Computed values

According to r2SCAN, VMn2Co3As3 (Pmmn) has a highest magnetic moment on any atom of 3.73 Bohr magnetons, a saturation magnetisation μ_0M_s of 0.00 T, an absolute spin polarisation at the Fermi level of 0.0 % and a ferromagnetic stabilization energy relative to the lowest competing magnetic order of -70 meV per magnetic atom.

According to r²SCAN+rVV10, ReNBr3 (P-1, no. 2) has a modulus of rigidity (G) of 9 GPa and a Young's modulus E of 23 GPa.